DFT results

crystal, space group, case, method, remark, substitution energy E_sub [eV]
Pd3AuBi6Sb2, "R-3, #148", "Hg-for-Au substitution, 1-in-4 replacement", DFT-HSE06, -, 0.7
Zr3Ge2SiN8, "Imm2, #44", "In-for-Zr substitution (6-fold site), 1-in-6 replacement", DFT-HSE06, -, 6.0
CsMg2Zn2As3, "P-4m2, #115", "K-for-Cs substitution, 1-in-4 replacement", PBEsol+D3(BJ), doubtful: it includes the strain energy of another functional's geometry, 0.5
In2Al3As2Sb3, "Cm, #8", "Sn-for-As substitution (next to 1 Al and 3 In), 1-in-6 replacement", DFT-PBEsol, doubtful, 1.3
TiTa2WN4, "P3m1, #156", "Pb-for-Ta substitution (site 1 of 2), 1-in-8 replacement", DFT-PBEsol, -, 6.9
eulytine (bismuth orthosilicate), -, "Hg-for-Bi substitution, 1-in-8 replacement", DFT-r2SCAN, -, 4.6
Sc3Cu4Sn2, "P31m, #157", "Zn-for-Cu substitution (9-fold site), 1-in-12 replacement", N12, doubtful: it includes the strain energy of another functional's geometry, -0.4
GaBP2, Pmc21, "Ge substituting for Ga, 1 in 8", PET-MAD-S 1.6 (machine-learned potential), -, 0.7
Zn2Sn2As3Sb, C2, "Cd substituting for Zn, 1 in 8", PET-OMat-S+D3(BJ) (machine-learned potential), -, 0.3
monoclinic tungsten diphosphide, -, "Sn-for-P substitution (8-fold site), 1-in-24 replacement", PET-MAD-S 1.6 (machine-learned potential), -, 1.5
Cu2CdSnS3Se, "Cm, #8", "Al-for-Sn substitution, 1-in-4 replacement", r²SCAN+D3(BJ), -, -1.6
Pt3Al, "P4/mbm, #127", "Rh-for-Al substitution, 1-in-8 replacement", BLYP, doubtful: it includes the strain energy of another functional's geometry, 4.6
Sr2Pd4Zn3Al, "P-4m2, #115", "In-for-Al substitution, 1-in-4 replacement", DFT-HSE06, doubtful: it includes the strain energy of another functional's geometry, 0.2
Mg2AgInS4, "I-42m, #121", "Ga-for-Mg substitution, 1-in-10 replacement", DFT-HSE06, doubtful: it includes the strain energy of another functional's geometry, 3.0
UCoGa5, "P4/mmm, #123", "Ni-for-Co substitution, 1-in-4 replacement", TM, doubtful: it includes the strain energy of another functional's geometry, 0.0
YAl3C3, "P63/mmc, #194", "Sn-for-Al substitution (3-fold site), 1-in-18 replacement", DFT-PBEsol, -, 2.4
PtCu3Zn4, "Pmma, #51", "Al-for-Zn substitution (site 2 of 2), 1-in-16 replacement", SevenNet-l3i5 (machine-learned potential), -, -0.6
rock-salt scandium monosulfide, "Fm-3m, #225", "Ta-for-Sc substitution, 1-in-16 replacement", DFT-HSE06, -, 3.5
Cu2ZnSnSe4, I-42m, "B substituting for Sn, 1 in 4", r²SCAN+SOC, doubtful: it includes the strain energy of another functional's geometry, 1.4
yttrium disilicide, "P6/mmm, #191", "Mg-for-Y substitution, 1-in-8 replacement", DFT (LDA), doubtful: it includes the strain energy of another functional's geometry, 2.6
Mg4Pd3In, "P4/mmm, #123", "Ag-for-Mg substitution, 1-in-16 replacement", DFT (LDA), doubtful: it includes the strain energy of another functional's geometry, 0.7
CuInSTe, "Cc, #9", "P-for-Te substitution, 1-in-8 replacement", r²SCAN+SOC, doubtful: it includes the strain energy of another functional's geometry, 0.7
Mo3Al2C, "P4132, #213", "Hg-for-Al substitution, 1-in-8 replacement", DFT (LDA), doubtful: it includes the strain energy of another functional's geometry, 0.7
W2As3, "C2/m, #12", "Zn-for-W substitution (8-fold site), 1-in-12 replacement", optB88-vdW, doubtful: it includes the strain energy of another functional's geometry, 1.2